{"formula": "4H-SiC", "sg": "P63mc", "case": "Al on C's site, 4H polytype, charge +4, Cs symmetry, atom: the defect's Al, with 3 C and 5 Si as neighbours", "xc": "RPBE at r2SCAN's lattice", "Einstein wavenumber ν̃_E in the stiffest direction with the remaining atoms held fixed (supercell of 96 sites, one k-point) [1/cm]": 450}
{"formula": "diamond cubic silicon", "sg": "Fd-3m, #227", "case": "Cl in an interstitial position, charge +1, C2 symmetry, atom: the defect's Cl, with 2 Si as neighbours", "xc": "RPBE at r2SCAN's lattice", "remark": "further local modes may be missing", "Einstein wavenumber ν̃_E in the stiffest direction with the remaining atoms held fixed (supercell of 64 sites, one k-point) [1/cm]": 385}